## ordered Hf$_{0.5}$Ti$_{0.5}$O$_{2}$ (No. 115)
PBE+U results
wavenumber of the lowest-lying optical phonon at the Brillouin zone centre (negative if imaginary): -128.1 1/cm